{"formula": "TiFe", "sg": "Pm-3m", "case": "dilute Na solute", "xc": "r2SCAN meta-GGA", "solution energy of Na on the Fe site [eV]": 3.51, "enthalpy of solution of Na substituting for Fe at the solubility limit [eV]": 3.51, "relaxation volume of Na on the Fe site [Å3]": 7.6, "E_b(Na_Fe–vacancy) [eV]": -0.42}